{"compound": "Y3Si6N11", "space_group": "No. 100", "system": "at 4.5 GPa", "method": "DFT-PBE", "hole conductivity effective mass (directional harmonic mean) [mₑ]": 1.531}